Within GGA-PBEsol, Hf3C2Sb2 (P-3m1) is found to have a formation energy of -0.78 eV/atom. YIn2(BO3)3 (C2/c) was studied in HSE06 hybrid DFT, where its formation energy equals -2.50 eV/atom. Within r2SCAN meta-GGA, Hf12O23 (C2) is found to have a formation energy of -3.68 eV/atom. AlFePt2 (Pmmn) was studied in r2SCAN meta-GGA, where its formation energy equals -0.69 eV/atom.